| compound | space group | system | functional | remark | result |
|---|---|---|---|---|---|
| MoPdV | P4/nmm, #129 | - | PET-OMAD-S (machine-learned potential) | - | shear modulus (Hill average) 70.01 GPa; Young's modulus (Hill average) 189.6 GPa; elastic constant C11 301.5 GPa; elastic constant C12 195.7 GPa; elastic constant C13 173.6 GPa; elastic constant C33 269.6 GPa |
| Al2Se2Te | I4_1md, #109 | - | DFT-PBEsol | doubtful | hole mass (harmonic mean over directions) 0.524 m_e |
| CaGa3 | Pm-3m | - | DFT (LDA) | - | formation energy -0.4 eV per atom |
| Ca4Zn | I4/mmm, #139 | on the lattice of Sr4Zn | DFT-r2SCAN | without LO-TO splitting | highest zone-center phonon frequency 122 cm⁻¹ |
| N3NbTi2 | I4/mmm, #139 | - | DFT-PBEsol | - | volume 10 Å³ per atom |
| O3TiZn | Cmc2_1, #36 | +3% uniaxial strain along [010] | rigid-ion Morse (force field) | doubtful: it relaxed to a cell whose proportions differ from the given one's by over 8% | volume 10 Å³ per atom |
| C2Ga2HfV3 | P3m1, #156 | - | DFT-r2SCAN | - | density 7.988 g/cm³; mean distance to the nearest neighbour 2.224 Å; lattice constant a 3.010 Å; lattice constant c 13.11 Å; mean distance from the Ga site to its 12 nearest neighbours 2.884 Å |
| CdMgS4Zn2 | R3m, #160 | - | DFT-PBEsol | - | elastic constant C13 45.69 GPa; elastic constant C33 118.5 GPa; elastic constant C44 19.68 GPa; Poisson's ratio (Hill average) 0.343; longitudinal speed of sound in a polycrystal 5.055 km/s; transverse speed of sound in a polycrystal 2.471 km/s |
| Mg2O7SrTi2 | Imm2, #44 | -3% uniaxial strain along [100], other dimensions held | DFT-PBEsol | - | lowest optical phonon at the zone centre (negative if imaginary) 101.5 cm⁻¹; mean electronic relative permittivity 5.029; long-wavelength refractive index (mean over directions) 2.243 |
| AuCdCuSiTe4 | I-4, #82 | - | revPBE0 | - | calculated band gap 1.5 eV |
| Sr2PtZn | P4/mmm | - | DFT-PBEsol | - | transverse speed of sound in a polycrystal 1.762 km/s; elastic Debye temperature 198.1 K |
| NbS8Sn3 | P-3m1, #164 | at 1 GPa | HSE06+D3(BJ) | - | density of states within about 0.4 eV of the Fermi level 0.254 states/eV per atom |